{"formula": "Mg segregant at the coincidence interface between Ir(111) and β-Si3N4(0001)", "case": "solute coverage 1 atom per 1.60 nm², 25:3 coincidence cell, 30° rotation, Si3N4 strained 3.2% and 3.2%", "xc": "PBEsol", "remark": "the same calculation in r2SCAN missed its lab check; an idealized interface, with no sites tried inside the Si3N4; the fracture surfaces are metastable; includes a transfer of charge that parted faces wouldn't have", "change in ideal work of separation per segregant atom, Rice-Wang thermodynamic model, segregant on the Si3N4 fracture surface (negative if embrittling) [eV]": 0.75}
{"formula": "aqueous Si-O scission with HF as the etching species (SiF3-OSi(OH)3 cluster for SiO2)", "case": "microsolvated by 6 extra waters, 1 mol/L etchant, associative route", "xc": "LC-ωPBE-D3(BJ)/SMD//B3LYP-D4", "remark": "this method missed its lab check", "relative Gibbs energy of intermediate 3 (adduct, 25 °C, separated reactants = 0) [kJ/mol]": -9.6, "relative Gibbs free energy of transition state 4 at 25 °C (Si–O bond cleavage and H transfer, separated reactants = 0) [kJ/mol]": 15.6, "relative Gibbs energy of the post-reaction complex (25 °C, separated reactants as zero) [kJ/mol]": 3.8}
{"formula": "zinc-blende InP", "sg": "F-43m", "case": "interstitial N, in the lowest form on its migration path", "xc": "HSE06", "remark": "a rival form or path lies close; the same calculation in r2SCAN missed its lab check", "lowest principal value of the force dipole tensor at defect charge q = +1, Fermi level at the top of the valence band (positive when it dilates the crystal) [eV]": 1.9, "median eigenvalue of P_ij for q = +1 and E_F = E_v (positive = lattice expansion) [eV]": 8.3, "highest elastic dipole principal value for the defect with charge +1, Fermi level at the top of the valence band (expansion positive) [eV]": 10.1}
{"formula": "W vacancy (V_W) close to the interface between amorphous HfO2 and the underlying monolayer WS2", "case": "3.1 Å from interface 2 on the monolayer WS2 side, 6-fold S-coordinated site", "xc": "HSE06+D3(BJ)", "remark": "one site in one model; one charge is only metastable; includes a wider rearrangement of the stack; not converged with the cell's size; a broken-symmetry spin state; this method missed its lab check", "frozen-geometry +4 → +3 transition level above the valence-band top of monolayer WS2 [eV]": -0.03, "E(q = +3, geometry of q = +4) − E(q = +3, relaxed geometry) [eV]": 0.30, "mass-weighted displacement ΔQ between charge states +4 and +3 [amu^½ Å]": 2.8}
{"formula": "uptake of one C6H9N3O2 molecule by [Zr(OH)4(H2O)2](aq) to produce [Zr(C6H8N3O2)(OH)3](aq) with loss of 3 H2O", "case": "ligand, in any protonation state: L-histidinate", "xc": "r2SCAN-D4/SMD//B3LYP-D4 with no outer waters", "remark": "not checked against measurements, and ωB97M-V/SMD's mean absolute error on binding constants is 9.3 log units", "common logarithm of the reaction equilibrium constant at 25 °C": 8.9}
{"formula": "α-cristobalite SiO2(101) surface with 4.9 single silanol groups/nm²", "case": "reaction Al-O-H* + GaMe3 → Al-O-GaMe2* + CH4 (next cycle's ligand exchange; following O-H* + AlMe3 → O-AlMe2* + CH4 and then O-AlMe2* + H2O → O-AlMe(OH)* + CH4 and then O-AlMe(OH)* + H2O → O-Al(OH)2* + CH4; the grafted Al is bonded to one O and one OH of the surface), lateral cell size 1.63 nm²", "xc": "r2SCAN+rVV10", "remark": "this method missed its lab check on barriers; the reference surface relaxed to a lower form; the starting fragment isn't quite the equation's", "forward barrier from the adsorbed state [eV]": 0.49, "energy of the activated complex with the isolated reactants taken as zero [eV]": -0.63, "transition-state energy relative to the adsorbed products [eV]": 1.59}
{"formula": "Sb occupying an interfacial Si site in the coincidence-matched Si-terminated NiSi2(111)/Ta-terminated WC-type TaN(0001) heterostructure", "case": "solute coverage 1 atom per 0.88 nm², 7:12 coincidence cell, 10.9° rotation, TaN strained -1% and -1%", "xc": "r2SCAN", "remark": "not checked against measurements; an idealized interface, with no sites tried inside the TaN", "solute binding energy at the most stable site relative to a substitutional site in bulk NiSi2, negative if bound [eV]": -0.85}
{"formula": "Ta2AlC", "sg": "P6_3/mmc, no. 194", "case": "F bound to the C vacancy, V_C-trapped F, 3 Ta/3 Al coordination, V_C formation counted, F delivered by HF with H2 evolved, pure C reference", "xc": "r2SCAN", "remark": "not checked against measurements; a site further from the vacancy may bind it more", "solution energy E_sol excluding zero-point energy [eV]": 3.51, "ZPE-corrected solution energy [eV]": 3.47}